Calculated properties

DFT (PBE) predicts that the PbSiGe₂ (112̄0) surface [No. 160] (4.2 Å thick film) has an electron affinity χ of 4.24 eV. DFT (PBEsol) predicts that HfZr4O10 [I4/m] has a theoretical band gap of 3.40 eV. DFT (PBEsol) predicts that ordered Al₀.₇₅Ga₀.₂₅N [No. 221] has a length of lattice vector a of 4.095 Å. DFT (PBE) gives the IrTiO₄ (010) surface [No. 65] (9.7 Å thick film) a near-Fermi-level density of states (DOS, window half-width ≈ 0.2 eV) of 0.496 states/eV per atom.